DFT results

- Ag3Sb (space group Pmmn), (001) surface, slab: large: r²SCAN adsorption energy of S by r2SCAN -0.26 eV
- Cu2SnSb2 (space group P63/mmc), (0001) surface, slab: large: r²SCAN adsorption energy of S by r2SCAN 0.32 eV
- trigonal Ni2Cu5Sn6Sb2 (space group P-3m1, no. 164), (0001)-oriented surface, slab: large: r²SCAN adsorption energy of S by r2SCAN -0.01 eV
- Pd3PtGa4 (space group R3), slab: large: r²SCAN (remark: −1.13 eV on another face) adsorption energy of S by r2SCAN -0.75 eV
- tetragonal Pd4AgHg3 (space group P4/mmm, no. 123): r²SCAN (remark: −0.92 eV on another face) adsorption energy of S by r2SCAN -0.72 eV
- trigonal Ag37Bi2 (space group P-3, no. 147), (0001)-oriented surface, slab: large: r²SCAN adsorption energy of S by r2SCAN 0.46 eV